[Boltzmann equation in PET-MAD, on a structure that the potential relaxed and DFT didn't] MgIn2GeN4 [I-42m], temperature: 300, grain: 20: wave-like tunneling fraction of κL at 300 K from the Boltzmann transport equation with a machine learning potential = 0.00 %, relative weight of the four-phonon channel in the scattering of phonons that carry heat, from MLIP-based Boltzmann transport at 300 K = 4.0 %, MFP below which phonons contribute 50% of κ_lat at 300 K (ML potential, BTE) = 251.8 nm, lattice thermal conductivity along the a axis at 300 K from the Boltzmann transport equation with a machine learning interatomic potential = 60.43 W/(m·K), lattice thermal conductivity along the b axis at 300 K from the Boltzmann transport equation with a machine-learning potential = 60.43 W/(m·K), lattice contribution to the c-axis thermal conductivity at 300 K from Boltzmann transport theory with a machine learning potential (MLP) = 53.91 W/(m·K)